MACE-MPA-0 (machine-learned potential) predicts that an atomically thin sheet of Mo2WS3Se3 has a heat of formation of -0.7 eV/atom.
r²SCAN+SOC predicts that GeSi5C5Sn (P3m1, no. 156) (remark: doubtful: it includes the strain energy of another functional's geometry) has a heat of formation of 0.2 eV/atom.
LDA gives Al2TeSe (P-6m2, no. 187) a heat of formation of -0.5 eV/atom.
PBEsol predicts that GaTl2InSe4 (P2/m, no. 10) has a heat of formation of -0.4 eV/atom.
PBE predicts that BiSi2NbO8 (I-4m2, no. 119) (remark: doubtful: it includes the strain energy of another functional's geometry) has a heat of formation of -2.2 eV/atom.
PBEsol+D3(BJ) predicts that Zn4Te3Se (P-43m, no. 215) has a heat of formation of -0.2 eV/atom.
PET-OMAD-S (machine-learned potential) gives an atomically thin sheet of MoWTe4 (Pmma, no. 51) (1L nanosheet) (remark: doubtful: it includes the strain energy of another functional's geometry) a heat of formation of -0.1 eV/atom.
PBE gives CoVSi (F-43m, no. 216) a heat of formation of -0.6 eV/atom.
PBEsol gives an atomically thin sheet of Ga2InTe3 a heat of formation of -0.3 eV/atom.
When BN (hexagonal (α, graphite-like), P63/mmc) is measured, the formation enthalpy is -252.3 kJ/mol. PET-OMat-S (machine-learned potential) predicts that boron nitride (BN) (Fmm2, no. 42) (remark: doubtful: it includes the strain energy of another functional's geometry) has a heat of formation of -1.3 eV/atom.
PET-MAD-S 1.6 (machine-learned potential) predicts that an atomically thin sheet of MoWS2Te2 (Pm, no. 6) (1L nanosheet) (remark: doubtful: it includes the strain energy of another functional's geometry) has a heat of formation of -0.6 eV/atom.
PET-OMAD-S (machine-learned potential) gives Sn3SiGe2C6 (Cm) a heat of formation of 0.6 eV/atom.
MACE-MPA-0 (machine-learned potential) predicts that an atomically thin sheet of Y3I2Cl has a heat of formation of -1.2 eV/atom.
LDA gives TaVMo2O11 (R3m) a heat of formation of -2.5 eV/atom.
LDA gives NbCs2SbO6 (Fm-3m, no. 225) a heat of formation of -2.2 eV/atom.
PW91 predicts that LiAg (P63/mmc) has a heat of formation of -0.2 eV/atom.
MACE-MPA-0 (machine-learned potential) gives NiCo2Fe3 (Cmmm, no. 65) (remark: doubtful: it relaxed to a cell whose proportions differ from the given one's by over 8%) a heat of formation of 0.0 eV/atom.
PBEsol predicts that BiSbTe3 (C2/m, no. 12) (remark: doubtful: it relaxed to a cell whose proportions differ from the given one's by over 8%) has a heat of formation of 0.0 eV/atom.
PBEsol gives Ga3In2AlP6 (Cm, no. 8) a heat of formation of -0.3 eV/atom.
PET-OMAD-S (machine-learned potential) predicts that TiZrSi2 (P21/m, no. 11) has a heat of formation of -0.9 eV/atom.
PBE gives HfNb2Zr3Zn6 (Cmm2) a heat of formation of -0.1 eV/atom.
r²SCAN+rVV10 predicts that Al2AsI (Cm) (remark: doubtful: it includes the strain energy of another functional's geometry) has a heat of formation of -0.3 eV/atom.
PBEsol gives BaSrCaReS6 (I-4) a heat of formation of -1.2 eV/atom.
LDA predicts that SnCdTe3 (R3m, no. 160) (remark: doubtful: it includes the strain energy of another functional's geometry) has a heat of formation of -0.2 eV/atom.
r2SCAN gives dicalcium stannide (Ca2Sn) (P63/mmc, no. 194) a heat of formation of -0.7 eV/atom.
PET-OMAD-S+D3(BJ) (machine-learned potential) gives sodium thioantimonate (Na3SbS4) (I-43m, no. 217) a heat of formation of -0.9 eV/atom.
LDA gives Pt2S2SeTe (P3m1, no. 156) (remark: doubtful: it includes the strain energy of another functional's geometry) a heat of formation of -0.4 eV/atom.
PBEsol gives Ga3InO6 (R3, no. 146) a heat of formation of -1.9 eV/atom.
PET-OMat-S (machine-learned potential) predicts that Zn3Cd2S5 (R3m, no. 160) has a heat of formation of -0.7 eV/atom.
PW91 gives VTiO4 (Cmmm, no. 65) (remark: doubtful: it includes the strain energy of another functional's geometry) a heat of formation of -2.8 eV/atom.
PBE gives Pt2CoTi3GeSi2 (Amm2, no. 38) a heat of formation of -0.8 eV/atom.
revTPSS gives t-sodium thiophosphate a heat of formation of -0.9 eV/atom.